Computed values

Q: What does DFT (r2SCAN) give for Sr$_{4}$Sc$_{4}$In$_{3}$Ga (I4mm, tetragonal) (+1% [110] uniaxial strain)?
A: The average DOS within approximately ±0.4 eV of the Fermi level is 0.593 states/eV per atom, the energy relative to the unstrained structure is 0.588 meV atom⁻¹ and the axial stress under uniaxial loading (tensile positive) is 0.628 GPa.

Task: estimate the DFT (PBEsol) result for AgPSe (Pnma, orthorhombic).
Answer: average DOS within approximately ±0.4 eV of the Fermi level 0.162 states/eV per atom, Voigt–Reuss–Hill shear modulus 16.37 GPa, E$_{VRH}$ 44.91 GPa, ν$_{VRH}$ 0.372, isotropic aggregate V$_{P}$ 3.825 km s⁻¹ and transverse acoustic velocity v$_{T}$ in polycrystalline form 1.729 km s⁻¹

Task: estimate the SG4 result for YPtAuAg (F222, orthorhombic).
Answer: average DOS within approximately ±0.4 eV of the Fermi level 0.376 states/eV per atom

Q: What does DFT-LDA give for LuNbSe4 (C2/c)?
A: The average DOS within approximately ±0.4 eV of the Fermi level is 0.163 states/eV per atom.